- LiBiI4 in P2/c: r2SCAN+rVV10 electron effective mass 0.70 m_e
- PtZrGe in #216: PET-OMAD, quasi-harmonic to first order (on a structure that the potential relaxed and DFT didn't) orientationally averaged coefficient of linear thermal expansion α at 300 K from a machine-learned interatomic potential 7.1 ×10⁻⁶ K⁻¹, MLIP-predicted mean CLTE, 300 K to 1000 K 7.4 ×10⁻⁶ K⁻¹, average Grüneisen parameter at 300 K from a machine-learning potential 1.58, α_a(300 K) from a machine-learned interatomic potential 7.1 ×10⁻⁶ K⁻¹, linear thermal expansion coefficient along the b axis at 300 K from a machine-learned potential 7.1 ×10⁻⁶ K⁻¹, MLIP-predicted c-axis CTE at 300 K 7.1 ×10⁻⁶ K⁻¹
- potassium tetraselenotungstate (K2WSe4) in #62: r2SCAN+rVV10 wavenumber of the lowest optical phonon at the Γ point 18 1/cm, highest zone-centre vibrational frequency including the LO shift 331 1/cm
- CuZr in #221, wavelength: 633, thickness: 10: GGA-PBE lowest of the three principal plasma energies 4.91 eV, energy of the lowest plasmon mode 13.02 eV, R(633 nm) 59 %, quasi-static Q_LSPR (−ε_1/ε_2) at 633 nm 0.44, CIE 1976 lightness (L*) 78, a* 1
- TaScSr2O6 in #14: r²SCAN (remark: without LO-TO splitting) ω_max(Γ) 832 1/cm
- Li9Cu4Cl7 in P4/mmm: optB86b-vdW atomic volume 16 Å³ per atom
- La2PdThO6 in I4/mcm, temperature: 300: Boltzmann equation in PET-MAD, on a structure that the potential relaxed and DFT didn't average phonon thermal conductivity at 300 K from Boltzmann transport with an ML potential 6.77 W/m-K, MLIP-BTE lattice thermal conductivity κ_L in the best-conducting direction at 300 K 7.86 W/m-K, smallest principal value of the MLIP-based BTE lattice thermal conductivity tensor at 300 K 4.57 W/m-K, lattice thermal conductivity anisotropy ratio κ_max/κ_min at 300 K (BTE, machine-learned potential) 1.72, average lattice thermal conductivity without isotope scattering at 300 K from the Boltzmann transport equation with a machine-learned interatomic potential 6.82 W/m-K, average phonon linewidth-to-frequency ratio at 300 K from the Boltzmann transport equation with a machine-learned interatomic potential 2.4 %
- Pb4AuRb3H2 in #115: HSE calculated bandgap energy 0.1 eV